compound	system	method	remark	binding energy (positive if bound) relative to interstitial H 8.4 Å into the Si0.5Ge0.5 (Fermi level at the VBM of Si0.5Ge0.5) [eV]	binding energy (positive if bound) relative to interstitial H 8.4 Å into the Si0.5Ge0.5 (Fermi level at mid-gap of Si0.5Ge0.5) [eV]	binding energy (positive if bound) relative to interstitial H 8.4 Å into the Si0.5Ge0.5 (Fermi level at the CBM of Si0.5Ge0.5) [eV]
a Si dangling bond (backed by two Si and one Ge) with added H near the interface of SiO2 on Si0.5Ge0.5(001) strained to Si	0.8 Å into the Si0.5Ge0.5 from interface 2	DFT (r2SCAN)	one site in one model; a lower structure may be missing; the same calculation in HSE06 missed its lab check	2.55	2.41	1.99